First-principles data

Tl3TiSb3S8 (R-3m) was studied in r2SCAN+rVV10 shifted to the HSE06 gap, where its long-wavelength limit of the optical refractive index n∞ equals 3.91, its high-frequency relative permittivity equals 15.3, its refractive index at a wavelength of 589 nm equals 3.45, its long-wavelength refractive-index anisotropy equals 0.520, its birefringence Δn at 589 nm equals 1.340 and its E_onset (direct absorption, α = 1/μm) equals 1.18 eV.